With GGA-PBEsol, we obtain for a neutral missing barium atom (v_{Ba}) in Ba2GeTe2F2 (P-4m2) (28-atom supercell, referenced to the pure elements) a formation enthalpy of 4.45 eV. With HSE, we obtain for a neutral missing boron atom (v_{B}) in Ba2SrB2O6 (C2/m) (33-atom supercell, referenced to the pure elements) (remark: doubtful: it includes the strain energy of another functional's geometry) a formation enthalpy of 11.31 eV. With r²SCAN+D3(BJ)-ATM, we obtain for a neutral zinc-on-aluminum antisite (Zn_{Al}) (5-fold site) in Ca2MgZn4Al3 intermetallic (P-4m2) (30-atom supercell, referenced to the pure elements) a formation enthalpy of 0.08 eV. Calculations on a neutral Mg-on-Hg antisite in MgHgS2 (R-3m) (28-atom cell, from the pure elements) with MS1 (remark: doubtful: it includes the strain energy of another functional's geometry) yield a formation enthalpy of -0.94 eV.